{"formula": "HfPt₅Pb₂", "sg": "I4/mmm", "xc": "HSE", "formation energy per atom [eV/atom]": -0.39}
{"formula": "K₂NaI₃", "sg": "Immm", "xc": "PET-OMat-S (machine-learned potential)", "formation energy per atom [eV/atom]": -1.51}
{"formula": "BaCuSbTe3", "sg": "P21/m", "xc": "SevenNet-0 (machine-learned potential)", "formation energy per atom [eV/atom]": -0.69}
{"formula": "YNiP₂", "sg": "I4̄m2", "xc": "GGA-PBEsol", "formation energy per atom [eV/atom]": -1.14}
{"formula": "NbTa₇Mo", "sg": "Imm2", "xc": "SevenNet-l3i5 (machine-learned potential)", "formation energy per atom [eV/atom]": -0.04}
{"formula": "LaPd₂GeSb", "sg": "P4/nmm", "xc": "r²SCAN+SOC", "remark": "doubtful: it includes the strain energy of another functional's geometry", "formation energy per atom [eV/atom]": -0.96}
{"formula": "MgCr₅TeSe₇", "sg": "R3m", "xc": "SevenNet-0 (machine-learned potential)", "formation energy per atom [eV/atom]": -0.58}
{"formula": "Ba₂IrBiO₆", "sg": "P1̄", "xc": "GGA-PBEsol", "formation energy per atom [eV/atom]": -1.80}
{"formula": "Mg₂YNi", "sg": "Cmcm", "xc": "LDA", "remark": "doubtful: it includes the strain energy of another functional's geometry", "formation energy per atom [eV/atom]": -0.23}
{"formula": "Ag₅RhCo₆Al₄", "sg": "Fmm2", "xc": "PET-OMat-S (machine-learned potential)", "formation energy per atom [eV/atom]": -0.08}
{"formula": "Ba4Pd2Au", "sg": "R-3m", "xc": "MS-PBEl", "remark": "doubtful: it includes the strain energy of another functional's geometry", "formation energy per atom [eV/atom]": -0.47}
{"formula": "ordered CuAlTe₀.₅Se₀.₅S", "sg": "P1", "xc": "r²SCAN", "formation energy per atom [eV/atom]": -0.75}
{"formula": "Sr2Zn2BiAsF2", "sg": "Imma", "xc": "GGA-PBEsol", "formation energy per atom [eV/atom]": -1.78}
{"formula": "Ta₄GaSe₄S₄", "sg": "F4̄3m", "xc": "HSE", "formation energy per atom [eV/atom]": -1.03}
{"formula": "Ti2TaZn6", "sg": "P6/mmm", "xc": "HSE", "remark": "doubtful: it includes the strain energy of another functional's geometry", "formation energy per atom [eV/atom]": -0.09}
{"formula": "Zr₂TiSe₃Te₃", "sg": "Cm", "case": "2D form, 1 layer thick", "xc": "SevenNet-0 (machine-learned potential)", "remark": "doubtful: it includes the strain energy of another functional's geometry", "formation energy per atom [eV/atom]": -1.06}
{"formula": "BaYNO", "sg": "Pca2₁", "xc": "HSE", "formation energy per atom [eV/atom]": -2.07}
{"formula": "RuSn₈", "sg": "P6̄2m", "xc": "MACE-MPA-0 (machine-learned potential)", "formation energy per atom [eV/atom]": -0.02}
{"formula": "vacancy-ordered double perovskite Cs₂SnBr₆", "sg": "Fm3̄m", "xc": "r²SCAN+D3(BJ)", "remark": "doubtful: it includes the strain energy of another functional's geometry", "formation energy per atom [eV/atom]": -1.65}
{"formula": "CoRuCu₁₆", "sg": "C2/m", "xc": "HSE", "remark": "doubtful", "formation energy per atom [eV/atom]": 0.07}
{"formula": "Zn₆S₅Se", "sg": "C222", "xc": "r²SCAN+D3(BJ)-ATM", "formation energy per atom [eV/atom]": -0.99}
{"formula": "ordered Al₀.₅Ga₁.₅Ge₂O₇", "sg": "P1", "xc": "TPSS", "remark": "doubtful: it includes the strain energy of another functional's geometry", "formation energy per atom [eV/atom]": -1.84}
{"formula": "LaNiO₆I", "sg": "P312", "xc": "r²SCAN+rVV10", "remark": "doubtful: it includes the strain energy of another functional's geometry", "formation energy per atom [eV/atom]": -1.70}
{"formula": "CaCu₃AuAl₈", "sg": "C2/m", "xc": "MACE-MPA-0 (machine-learned potential)", "formation energy per atom [eV/atom]": -0.28}